First-principles data

According to r²SCAN+rVV10, cubic SrF₂(111)/rhombohedral Bi₂Se₃(0001) has a work of separation per unit area of 0.284 J/m2, a shortest film–substrate distance of 3.41 Å and an interface dipole (ID) of 0.290 eV.

According to r²SCAN+rVV10, tetragonal MgSb₂O₆(100)/tetragonal BaS₃(001) has a work of separation per unit area of 1.03 J/m2, a shortest film–substrate distance of 2.52 Å and an interface dipole (ID) of 0.199 eV.

According to r²SCAN+rVV10, cubic Au(111)/cubic NdCd(110) has a work of separation per unit area of 2.84 J/m2, a shortest film–substrate distance of 2.83 Å and a contact potential difference Φ(film) − Φ(substrate) of 1.66 eV.

According to r²SCAN+rVV10, tetragonal SrHCl(001)/cubic Ge(100) has a work of separation per unit area of 0.326 J/m2, a shortest film–substrate distance of 3.57 Å and an interface dipole (ID) of 0.532 eV.

According to r²SCAN+rVV10, cubic CdSe(110)/tetragonal CaCrO₄(101) has a work of separation per unit area of 0.324 J/m2, a shortest film–substrate distance of 2.31 Å and an interface dipole (ID) of 1.07 eV.

At the r²SCAN+rVV10 level, P-6m2 NbN(10-10) on I41/amd MoB(001) shows a work of separation per unit area of 2.56 J/m2, a shortest film–substrate distance of 1.47 Å and a contact potential difference Φ(film) − Φ(substrate) of 0.872 eV.

According to r²SCAN+rVV10, P42/mnm SnO2(100) on P42/ncm AuI(001) has a work of separation per unit area of 0.208 J/m2, a shortest film–substrate distance of 3.01 Å and an interface dipole (ID) of 0.661 eV.

At the r²SCAN+rVV10 level, cubic SiGe(110)/tetragonal SrAu₂O₄(110) shows a work of separation per unit area of 2.92 J/m2, a shortest film–substrate distance of 1.59 Å and an interface dipole (ID) of 0.467 eV.

According to r²SCAN+rVV10, cubic LiI(100)/hexagonal CdSe(101̄0) has a work of separation per unit area of 0.335 J/m2, a shortest film–substrate distance of 2.52 Å and an interface dipole (ID) of -0.620 eV.

At the r²SCAN+rVV10 level, cubic V(100)/cubic TiC(100) shows a work of separation per unit area of 4.90 J/m2, a shortest film–substrate distance of 1.98 Å and a contact potential difference Φ(film) − Φ(substrate) of -0.748 eV.

According to r²SCAN+rVV10, a film of V(110) on baddeleyite-structured ZrO₂(001) (remark: this method failed a lab check: a work of adhesion's change between two substrates) has an interface separation energy of 2.91 J/m2, a work of adhesion W_ad (at most 2γ_metal) of 2.91 J/m2 and a contact angle θ of 90.3 deg.

At the r²SCAN+rVV10 level, orthorhombic MgGeN₂(010)/orthorhombic AlInN₂(100) [wurtzite (11-20)], fit 3 shows a work of separation per unit area of 3.93 J/m2, a shortest film–substrate distance of 1.90 Å and an interface dipole (ID) of -0.712 eV.

According to r²SCAN+rVV10, I4/mmm In(110) on Fm-3m RbBr(100) (remark: this method failed a lab check: work of separation) has a work of separation per unit area of 0.234 J/m2.

According to r²SCAN+rVV10, cubic Na(100)/cubic CdO(100) (remark: this method failed a lab check: work of separation) has a work of separation per unit area of 0.923 J/m2.

According to r²SCAN+rVV10, cubic Al(111)/rhombohedral Cs₂O(0001) (remark: this method failed a lab check: work of separation) has a work of separation per unit area of 0.423 J/m2.

At the r²SCAN+rVV10 level, I4/mmm WSi2(101) on Fm-3m CrN(100) (remark: this method failed a lab check: work of separation) shows a work of separation per unit area of 2.17 J/m2.